With GGA-PBEsol, we obtain for a neutral vacancy on the Mo sublattice in MgZnMo2N4 (#164) (32 atoms/cell) (remark: doubtful: the moment doesn't fit the electron count, so bands are partly filled on this k-mesh) a total magnetic moment per cell of 0.676 μB and a maximum atom-resolved spin moment of 0.095 μB.

With r²SCAN, we obtain for BaCa3Ag4Se2Te2F4 (I4mm) a volume of 20.7 A^3/atom.

Calculations on an As substitutional on Se in Zn3Se2Te (#119) (sublattice concentration 1/10) with HSE yield a calculated largest spacing between adjacent energy levels near the Fermi level of 1.988 eV and a calculated E_gap (HOMO-LUMO) of 0.000 eV.

With r²SCAN, we obtain for Al4As3Sb (#8) a lattice parameter a of 13.46 angstrom, a length of lattice vector b of 8.188 angstrom and a unit cell dimension c of 9.776 angstrom.

With r²SCAN, we obtain for a neutral La vacancy (14-fold site) in La3Ir4P4 (Immm) (33-atom cell, from the pure elements) a ΔEf of 4.73 eV.

Calculations on a (110)-oriented TiTaWAl surface (#99) (4.6 Å slab) with MS-PBEl yield a calculated band-gap energy of 0.00 eV.

With OFR2, we obtain for an Au substitutional on Pd in MnFe5PtPd (#38) (sublattice concentration 1/4) (remark: doubtful: it includes the strain energy of another functional's geometry) a substitution energy E_sub of 0.40 eV.

Calculations on CoAlCl6 (C2) with rVV10 (remark: doubtful) yield a hole effective mass mh* harmonically averaged over directions of 3.754 mₑ.

With r²SCAN, we obtain for Rb2PoBr6 (#225) a hole effective mass mh* harmonically averaged over directions of 1.833 mₑ.

With r2SCAN+SOC, we obtain for the (11-20) surface of CuZnAs (P63mc) (8.2 Å film) (remark: doubtful: it includes the strain energy of another functional's geometry) a surface energy σ of 0.78 J/m^2.

Calculations on a (100)-oriented HfCoSi3 surface (#65) (3.8 Å slab) with vdW-DF-cx (remark: doubtful: it includes the strain energy of another functional's geometry) yield a surface energy σ of 2.08 J/m^2.

With HSE, we obtain for a (110)-oriented MgHf2Ir3 surface (#123) (4.4 Å slab) a calculated band-gap energy of 0.00 eV.